Simulation summary

polar o-phase ZrO2 (Pca2_1) doped with La on 6.25% of cation sites, with 1.56% of the O sites vacant for charge compensation and a further 1.56% vacant uncompensated, cell relaxed to zero stress, single Zr30La2O62 SQS, all units switched together via the tetragonal structure by r2SCAN+rVV10 (remark: not checked against measurements; an electronic state is unsure) => switching barrier 50.1 meV per formula unit, energy of the reversed state relative to the start, with the dopants left in place 47.0 meV per formula unit, spontaneous polarization (half the charge switched along c) 41.1 μC/cm²
Y-doped wurtzite GaN with Y on 16.7% of cation sites, no applied stress, one quasirandom Ga40Y8N48 supercell, single-domain homogeneous reversal by way of the h-BN-type structure by PBEsol (remark: not checked against measurements) => switching barrier 331.9 meV per formula unit, energy of the reversed state relative to the start, with the dopants left in place 2.4 meV per formula unit
Mg-Ta co-doped wurtzite AlN with 25% Mg and 12.5% Ta on the cation sites, no applied stress, one quasirandom Al30Mg12Ta6N48 supercell, single-domain homogeneous reversal by way of the h-BN-type structure by HSE06 on r2SCAN+rVV10 geometries (remark: not checked against measurements) => switching barrier 70.7 meV per formula unit
charge-compensated La/Sc co-doped polar orthorhombic Hf0.5Zr0.5O2 (Pca2_1) with La on 6.25% and Sc on 6.25% of cation sites and vacancies on 3.12% of O sites, fully relaxed, one Hf14Zr14La2Sc2O62 SQS, uniform shift-across (SA) switching path through Pbcm, O passing through the cation planes by PBEsol (remark: not checked against measurements; the polar phase is strongly distorted) => switching barrier 154.2 meV per formula unit, energy of the reversed state relative to the start, with the dopants left in place 54.2 meV per formula unit, spontaneous polarization (half the charge switched along c) 71.9 μC/cm²
Pca2₁ Hf0.5Zr0.5O2 with 6.25% Gd on cation sites, compensated by vacancies on 1.56% of O sites, (001) film, ε_xx = ε_yy = -1%, single SQS cell (Hf15Zr15Gd2O63), lowest unconstrained switching pathway found, 32 f.u. switched by r2SCAN (remark: not checked against measurements) => switching barrier 31.1 meV per formula unit
HfO2 (polar orthorhombic, No. 29) doped with Sc on 3.12% of cation sites and F on 1.56% of anion sites, all stresses relaxed to zero, one SQS model Hf31ScO63F, homogeneous (not domain-wall) switching with polar and spacer layers swapped by r2SCAN (remark: not checked against measurements; another path to the same state is lower) => switching barrier 71.4 meV per formula unit
Pca2₁ HfO2 with 6.25% Nd on cation sites, compensated by vacancies on 1.56% of O sites, cell relaxed to zero stress, single Hf30Nd2O63 SQS, all units switched together via the tetragonal structure by r2SCAN (remark: not checked against measurements; the tetragonal structure is distorted) => switching barrier 57.8 meV per formula unit, energy of the reversed state relative to the start, with the dopants left in place 34.9 meV per formula unit, spontaneous polarization (half the charge switched along c) 46.7 μC/cm²
wurtzite AlN with Ca on 8.33% of the cation sites and Si on 8.33% of the cation sites, (0001) film at -2% biaxial strain, one quasi-random Al40Ca4Si4N48 cell, uniform polarization reversal through the layered hexagonal structure by r2SCAN+rVV10 (remark: not checked against measurements) => switching barrier 630.7 meV per formula unit, energy of the reversed state relative to the start, with the dopants left in place 1.2 meV per formula unit, spontaneous polarization (half the charge switched along c) 142.3 μC/cm²
wurtzite GaN with La on 16.7% of the cation sites, (0001) film at -3% biaxial strain, one quasi-random Ga40La8N48 cell, lowest unconstrained path found for polarization reversal in 48 formula units by HSE06 on r2SCAN+rVV10 geometries (remark: not checked against measurements) => switching barrier 70.1 meV per formula unit
Pca2₁ HfO2 with 3.12% Ca on cation sites, compensated by vacancies on 1.56% of O sites, ε = -2% (biaxial), (111) film, Hf31CaO63 SQS supercell, uniform P reversal, spacer and polar layers trading places by r2SCAN+rVV10 (remark: not checked against measurements) => switching barrier 64.4 meV per formula unit, energy of the reversed state relative to the start, with the dopants left in place 28.3 meV per formula unit, spontaneous polarization (half the charge switched along c) 53.7 μC/cm², spontaneous polarization (normal to the film) 32.0 μC/cm²
Sc-doped wurtzite AlN with Sc on 33.3% of cation sites, no applied stress, one quasirandom Al32Sc16N48 supercell, single-domain homogeneous reversal by way of the h-BN-type structure by LDA (remark: not checked against measurements) => switching barrier 46.0 meV per formula unit, energy of the reversed state relative to the start, with the dopants left in place 1.3 meV per formula unit
polar orthorhombic (Pca21) Hf0.5Zr0.5O2 with Y on 3.12% of the cation sites, Ga on 3.12% of the cation sites and compensating vacancies on 1.56% of the O sites, stress-free, one quasi-random Hf15Zr15YGaO63 cell, lowest unconstrained path found for polarization reversal in 32 formula units by LDA (remark: not checked against measurements) => switching barrier 30.1 meV per formula unit